Computed values

BaSrOTe (No. 28), 2/2 SL by r2SCAN → electron band mass 0.38 mₑ
MgYAu2Zn2 (No. 164) by vdW-DF-cx (remark: doubtful: it includes the strain energy of another functional's geometry) → E_f -0.57 eV/atom
Sc6Ru4FeCo (No. 123), 1/1 SL by HSE06 (remark: doubtful) → average DOS within approximately ±0.4 eV of the Fermi level 0.367 states/eV per atom
Ag2AlGaS4 (No. 17), 2/2 SL by PET-OMAD-S+D3(BJ) (machine-learned potential) → E_f -0.68 eV/atom
Cs2MoBr6 (No. 164) by AM05 → average DOS within approximately ±0.4 eV of the Fermi level 0.422 states/eV per atom, spin polarization around the Fermi energy 99.11 %, maximum spin magnetic moment on a single atom 1.718 Bohr magnetons
FeRuSi4 (No. 51), 2/2 SL by r2SCAN → Ru–neighbour distance averaged over the 8 closest atoms 2.465 Å
ZrPdPtSi2 (No. 119) by BEEF-vdW → E_f -0.76 eV/atom
W4Ni (No. 87) by PBEsol → E_f 0.21 eV/atom